{"compound": "orthorhombic WCuAl", "space_group": "Fmmm", "method": "BLYP", "volume [Å³/atom]": 15}
{"compound": "orthorhombic PdSnSb2", "space_group": "Cmmm", "method": "HISS", "lowest optical phonon at the zone centre (negative if imaginary) [cm⁻¹]": 37.39}